{"compound": "InW2N5", "space_group": "Pnnm", "method": "r2SCAN meta-GGA", "cell volume per atom [A^3/atom]": 15.2}
{"compound": "takedaite (Ca3(BO3)2)", "system": "(0001) slab", "method": "r2SCAN meta-GGA", "E_surf [J m-2]": 0.68}
{"compound": "Co6C9H14Se6", "space_group": "No. 8", "method": "r2SCAN meta-GGA", "crystal density [g cm⁻³]": 3.42, "formation energy with respect to competing phases [meV/atom]": 71, "E_coh [eV per atom]": 4.30}
{"compound": "O7 Ru1 V2", "space_group": "No. 74", "method": "r²SCAN+rVV10", "cell volume per atom [A^3/atom]": 14.5}
{"compound": "Ba1 Si2 Zr4", "space_group": "No. 63", "method": "r2SCAN meta-GGA", "remark": "the magnetic order is undecided", "magnetic moment per atom [μB/atom]": 0.06}
{"compound": "Al25 La1 O38", "space_group": "No. 187", "method": "HSE06 hybrid DFT", "magnetic moment per atom [μB/atom]": 0.00}
{"compound": "La3 Sb1 Se4 Sr1", "space_group": "No. 36", "method": "r2SCAN meta-GGA", "magnetic moment per atom [μB/atom]": 0.00}
{"compound": "Ge1 S1 Te1", "space_group": "No. 14", "method": "r²SCAN+rVV10", "formation energy [eV per atom]": -0.18}